Task: estimate the DD-r2SCANH result for Cl6 Fr1 K1 Ti1 (F-43m).
Answer: calculated energy gap 5.22 eV

Task: estimate the r²SCAN result for ordered Sn0.25Ge0.75 (R-3m) (+3% strain along [11-20], no Poisson relaxation).
Answer: density of states within about 0.2 eV of the Fermi energy 0.043 states/eV per atom, total energy per atom referenced to zero strain 8.247 meV per atom and uniaxial stress (tension positive) 3.300 GPa